First-principles data

Compound, Symmetry, System, Functional, Remark, Surface energy [J/m2], lab value
VTi2C3(0 0 1) slab, No. 71, 13.5 Å film, GGA-PBEsol, -, 3.7, -
wurtzite gallium phosphide(11-20) slab, No. 186, 5.8 Å film, PET-MAD-S 1.6 (machine-learned potential), -, 0.8, "GaP (zinc-blende, F-43m): surface energy = 1.9 J/m² ((110) face)"
BiAgPI(11-20) slab, No. 160, 8.1 Å film, GGA-PBEsol, -, 0.2, -
ZnHgCdTe3(0 1 0) slab, No. 44, 6.9 Å film, PET-MAD-S 1.6 (machine-learned potential), -, 0.3, -
orthorhombic tridymite (silica), No. 20, "(1 1 0) surface plane, 4.3 Å film", SevenNet-0+D3(BJ) (machine-learned potential), -, 0.7, SiO2 (amorphous): mean surface energy = 0.27 J/m² (surface enthalpy)
niobium nitride(1 1 0) slab, No. 109, 9.3 Å film, GGA-PBE, -, 2.7, -
CdZnTe2, P3m1, "(11-20) surface, 4.5 Å film", GGA-PBE, -, 0.1, -
Nb, Im-3m, "(111) surface, 4.8 Å film", GGA-PBE, -, 2.4, "Nb (Im-3m): mean surface energy = 2.1 J/m² (high temperature, printed temperature unit doubtful)"
Sn8AuPd(1 0 0) slab, No. 21, 6.6 Å film, MACE-MPA-0 (machine-learned potential), -, 0.4, -
ordered Ta0.5Nb0.5Ru(1 1 0) slab, No. 123, 6.5 Å film, GGA-PBE, -, 2.3, -
BiSnCuAu(11-20) slab, No. 156, 8.7 Å film, r²SCAN, -, 0.6, -
β-Si3N4, P63/m, "(0001) surface, 4.4 Å film", PW91, doubtful: it includes the strain energy of another functional's geometry, 2.8, Si3N4 (phase not stated): mean surface energy = 1.8 J/m² (clean powder)
ordered Sc0.5Al0.5N(0 1 0) slab, No. 59, 4.4 Å film, PET-OMat-S (machine-learned potential), -, 1.0, -
LaNbO4, I41/a, "(001) surface, 11.7 Å film", rev-vdW-DF2, doubtful: it includes the strain energy of another functional's geometry, 0.9, -
ilmenite-type sodium niobate(10-11) slab, No. 148, 4.5 Å film, MACE-MPA-0 (machine-learned potential), -, 0.6, -
ordered Sn0.5Ge0.5O2(0 1 0) slab, No. 14, 9.9 Å film, GGA-PBE, -, 1.1, -
ordered Ta0.5Nb0.5C(11-20) slab, No. 187, 4.5 Å film, PW91, doubtful: it includes the strain energy of another functional's geometry, 2.5, -
NaKSe(1 1 0) slab, No. 216, 7.7 Å film, GGA-PBEsol, -, 0.3, -
RuMoSi(1 1 0) slab, No. 216, 6.1 Å film, r²SCAN, -, 2.6, -
WMoSi4, C2/m, "(100) surface, 3.9 Å film", GGA-PBEsol, -, 2.6, -
Ca2SnO4, Pbam, "(010) surface, 14.5 Å film", MACE-MPA-0 (machine-learned potential), -, 1.3, -
dhcp Pd, P63/mmc, "(0001) surface, 6.8 Å film", optB88-vdW, -, 1.6, "Pd (fcc, Fm-3m): mean surface energy = 2.1 J/m²"
α-MnTe, P63/mmc, "(11-20) surface, 4.2 Å film", GGA-PBE, not the ground state, 0.2, -
full-Heusler AlRu2Ti(1 1 0) slab, -, 4.3 Å film, GGA-PBE, doubtful: it includes the strain energy of another functional's geometry, 2.5, -